| crystal | symmetry | case | functional | remark | result |
|---|---|---|---|---|---|
| Nb5Au2 | #139 | O_i^{×} defect, 35-atom cell | optB88-vdW | - | density of states within about 0.4 eV of the Fermi level 0.844 states/eV per atom |
| ordered Sc3In0.5Ga0.5 | #123 | Ta_Sc defect (next to 4 In and 8 Sc), 1 in 24 | r²SCAN | - | density of states within about 0.4 eV of the Fermi level 1.286 states/eV per atom |
| Cs2LiYI6 | Fm-3m | neutral Y vacancy, 40-atom cell | r2SCAN+rVV10 | doubtful: the moment doesn't fit the electron count, so bands are partly filled on this k-mesh | net spin moment of the cell 1.478 μB; largest spin moment on one atom 0.133 μB |
| ScAsTe | #62 | - | GGA-PBEsol | - | lowest optical phonon at the zone centre (negative if imaginary) 79.96 cm⁻¹ |
| AgAuIn2Te8 | #2 | - | MACE-MPA-0 (machine-learned potential) | doubtful: the cell and its end members may not have kept one structure | energy of mixing from AuInTe4 and AgInTe4 in the C2/m structure 0.943 meV/atom |
| InS | #58 | Rh_In defect, 1 in 16 | HSE | - | lattice constant a 4.427 Å; lattice constant b 10.81 Å; lattice constant c 4.013 Å; mean distance from the doped site to its 4 nearest neighbours 2.396 Å; change in volume per atom -6.008 % |
| Fe2Pt2PdNi2 | C2/m | (001) surface, 11.7 Å film | r²SCAN | - | density of states within about 0.2 eV of the Fermi level 0.755 states/eV per atom; spin polarisation near the Fermi level -62.35 %; largest spin moment on one atom 3.468 μB |
| Fe2Co3 | #166 | (0001) face, 10.1 Å film | optPBE-vdW | not the ground state | magnetic moment 1.88 μB/atom |
| AgGaO2 | #122 | - | HSE | - | density 6.349 g/cm³; mean distance to the nearest neighbour 1.984 Å; lattice constant a 5.108 Å; lattice constant c 8.404 Å; mean distance from O to its 4 nearest neighbours 2.121 Å |
| MnCo2Ga3 | P4/mmm | - | PBEsol+DMFT | - | largest lasting moment of a d shell in the paramagnet 2.797 μB; largest instantaneous moment of a d shell 3.141 μB |
| NiAu2Zn2 | #12 | (001) face, 5.3 Å film | GGA-PBEsol | - | work function 4.43 eV |
| FeNi5Pt8In2 | #69 | - | MACE-MPA-0 (machine-learned potential) | - | bulk modulus 189 GPa |
| Ca2Mn2P2N | #12 | - | r²SCAN | - | volume 15.5 Å³/atom |
| YInSe3 | #11 | (010) face, 8.3 Å film | HSE | - | surface energy 0.41 J/m2 |
| Sb6Se4Te5 | #12 | isolated sheet, 1 layer | rVV10 | - | ionization potential 5.19 eV |
| IrB3 | P-6m2 | - | r²SCAN | - | lattice constant a 2.916 Å; lattice constant c 4.615 Å; density 10.98 g/cm³; mean distance to the nearest neighbour 1.825 Å; shortest distance between two atoms 1.588 Å |